Al$_{3}$AsSb$_{2}$ (space group Imm2), 3 GPa
functional: PET-OMat-S (machine-learned potential)
average κ$_{L}$ at room temperature: 31.95 W m-1 K-1
Tr(κ$_{L}$)/3 at room temperature with zero isotopic mass variance: 32.46 W m-1 K-1

RbCsAuBi (space group Ama2)
functional: mBEEF
electron band mass: 0.24 m0

MgSc$_{2}$Pd$_{3}$ (space group P4/mmm)
functional: r2SCAN
remark: doubtful
electronic density of states near the Fermi level (within about 0.2 eV): 0.458 states/eV per atom

CaY$_{2}$Al$_{9}$ (space group R$\bar{3}$m)
functional: r2SCAN
E$_{f}$: -0.37 eV atom⁻¹

NaGaPbO$_{4}$ (space group I$\bar{4}$)
functional: HSE06
E$_{f}$: -1.37 eV atom⁻¹

ordered AlP$_{0.5}$As$_{0.25}$Sb$_{0.25}$ (space group R3m), under biaxial strain of -1.5% in the (0001) plane
functional: r2SCAN
lowest zone-center optical phonon frequency (negative if imaginary): 53.81 cm⁻¹
average κ$_{L}$ at room temperature: 31.78 W m-1 K-1
κ$_{L}$ perpendicular to c at room temperature: 40.16 W m-1 K-1
Tr(κ$_{L}$)/3 at room temperature with zero isotopic mass variance: 32.05 W m-1 K-1

Zn$_{2}$HfSnO$_{6}$ (space group R3)
functional: r²SCAN+rVV10
E$_{f}$: -2.31 eV atom⁻¹

Ba$_{2}$SrMn$_{2}$O$_{8}$ (space group R$\bar{3}$m), under biaxial strain of -1.5% in the (0001) plane
functional: r2SCAN
remark: without LO-TO splitting
highest Γ-point phonon frequency: 874 cm⁻¹

MgHgIrCu3 (space group R3m)
functional: BEEF-vdW
electronic density of states near the Fermi level (within about 0.4 eV): 0.432 states/eV per atom
formation energy referenced to the R$\bar{3}$m phases of Mg$_{2}$IrCu$_{3}$ and Hg$_{2}$IrCu$_{3}$: -29.93 meV per atom

KLiZnTe$_{2}$ (space group I$\bar{4}$m2)
functional: HSE06
calculated electronic band gap: 2.40 eV

ordered In$_{0.5}$Al$_{0.5}$Sb (space group P$\bar{4}$m2), 2 GPa
functional: LDA
calculated direct band gap: 0.497 eV

Lu$_{2}$Se$_{3}$ (space group R$\bar{3}$c)
functional: PBEsol
mean atomic volume: 26.3 Å³/atom